Calculated properties

Formula & Symmetry & Theory & Result \\
\hline
Ca2VWO6 & P21/c & r2SCAN & net spin moment 0.0 Bohr magnetons per atom \\
Ca$_{2}$Cu(AsO$_{4}$)$_{2}$ & C2/m, #12 & r2SCAN+U & largest local moment 0.71 μ_B; saturation magnetic polarisation J$_{s}$ 0.00 T; ferromagnetic stabilization energy relative to the lowest competing magnetic order -10 meV per magnetic atom \\
stannite Cu$_{2}$HgGeTe$_{4}$ & - & HSE06 & computed smallest valence-to-conduction band separation at the same k-point 0.37 eV; bandgap calculated with spin–orbit coupling (SOC) 0.12 eV \\
InAl3As4 & P-43m & r2SCANh, of the electrons alone, at long wavelengths & birefringence 0.000; refractive index n 2.927 \\